gaseous Sb(NMe2)3⁻, doublet, anion of: tris(dimethylamido)antimony / ωB97X-D3(BJ) (remark: the ion is at best metastable) / shortest Sb–N bond length (central atom to ligand): 2.107 Å / maximum Sb–N distance (central atom to ligand): 2.193 Å / minimum bond angle θ(N–Sb–N): 84 degrees / largest ∠N–Sb–N: 137 degrees
gaseous Sb(NMe2)3⁺, doublet, cation of: tris(dimethylamido)antimony / ωB97X-D3(BJ) / shortest Sb–N bond length (central atom to ligand): 1.959 Å / maximum Sb–N distance (central atom to ligand): 2.248 Å / minimum bond angle θ(N–Sb–N): 89 degrees / largest ∠N–Sb–N: 101 degrees